{"compound": "LaAu2InGe (lanthanum gold indium germanide)", "space_group": "#129", "method": "r2SCAN", "ε″ (interband, 3 eV)": 13, "ε″ (interband, 5 eV)": 6.8}
{"compound": "intermetallic Mo5Rh6Pd", "space_group": "#71", "method": "r2SCAN", "ε″ (interband, 0.5 eV)": 142, "ε″ (interband, 0.75 eV)": 99, "ε″ (interband, 1 eV)": 84, "ε″ (interband, 1.25 eV)": 71, "ε″ (interband, 1.5 eV)": 64, "ε″ (interband, 2 eV)": 43}
{"compound": "CaTa6Sn6", "space_group": "P6/mmm", "method": "r2SCAN", "ε″ (interband, 0.5 eV)": 47, "ε″ (interband, 0.75 eV)": 50, "ε″ (interband, 1 eV)": 44, "ε″ (interband, 1.25 eV)": 29, "ε″ (interband, 1.5 eV)": 23, "ε″ (interband, 2 eV)": 18}
{"compound": "intermetallic La2Rh3AuGa4", "space_group": "#115", "method": "r2SCAN", "ε″ (interband, 0.5 eV)": 73, "ε″ (interband, 0.75 eV)": 51, "ε″ (interband, 1 eV)": 33, "ε″ (interband, 1.25 eV)": 22, "ε″ (interband, 1.5 eV)": 16, "ε″ (interband, 2 eV)": 17}
{"compound": "Sc4BSeS2", "space_group": "I-4m2", "method": "r2SCAN", "ε″ (interband, 3 eV)": 6.5, "ε″ (interband, 5 eV)": 7.4}
{"compound": "intermetallic HfNiPdAl", "space_group": "#186", "method": "r2SCAN", "ε″ (interband, 3 eV)": 15, "ε″ (interband, 5 eV)": 8.3}
{"compound": "TmAgPb", "space_group": "P-62m", "method": "r2SCAN", "ε″ (interband, 0.5 eV)": 22, "ε″ (interband, 0.75 eV)": 18, "ε″ (interband, 1 eV)": 21, "ε″ (interband, 1.25 eV)": 27, "ε″ (interband, 1.5 eV)": 27, "ε″ (interband, 2 eV)": 21}
{"compound": "O2Sb3Sr6", "space_group": "#139", "method": "r²SCAN+rVV10", "ε″ (interband, 0.5 eV)": 19, "ε″ (interband, 0.75 eV)": 5.7, "ε″ (interband, 1 eV)": 1.7, "ε″ (interband, 1.25 eV)": 0.48, "ε″ (interband, 1.5 eV)": 0.33, "ε″ (interband, 2 eV)": 0.47}
{"compound": "Ca3PdSn3Ge2 (calcium palladium tin germanide)", "space_group": "#189", "method": "r2SCAN", "ε″ (interband, 3 eV)": 12, "ε″ (interband, 5 eV)": 7.3}
{"compound": "intermetallic YRhAl", "space_group": "#62", "method": "r2SCAN", "ε″ (interband, 0.5 eV)": 90, "ε″ (interband, 0.75 eV)": 60, "ε″ (interband, 1 eV)": 37, "ε″ (interband, 1.25 eV)": 31, "ε″ (interband, 1.5 eV)": 25, "ε″ (interband, 2 eV)": 17}
{"compound": "Bi4Se2S", "space_group": "R-3m", "method": "r²SCAN+rVV10", "ε″ (interband, 3 eV)": 27, "ε″ (interband, 5 eV)": 4.9}
{"compound": "intermetallic Ag9InGa2", "space_group": "#123", "method": "r2SCAN", "ε″ (interband, 0.5 eV)": 46, "ε″ (interband, 0.75 eV)": 26, "ε″ (interband, 1 eV)": 33, "ε″ (interband, 1.25 eV)": 25, "ε″ (interband, 1.5 eV)": 13, "ε″ (interband, 2 eV)": 4.9}
{"compound": "intermetallic La3Pd2Zn9", "space_group": "#71", "method": "r2SCAN", "ε″ (interband, 3 eV)": 9.3, "ε″ (interband, 5 eV)": 7.5}
{"compound": "intermetallic NbVW14", "space_group": "#65", "method": "r2SCAN", "ε″ (interband, 3 eV)": 20, "ε″ (interband, 5 eV)": 22}
{"compound": "Mg5NiAg6", "space_group": "Immm", "method": "r2SCAN", "ε″ (interband, 3 eV)": 6.1, "ε″ (interband, 5 eV)": 2.9}
{"compound": "intermetallic Sc2Mg8Ag", "space_group": "#123", "method": "r2SCAN", "ε″ (interband, 3 eV)": 11, "ε″ (interband, 5 eV)": 3.3}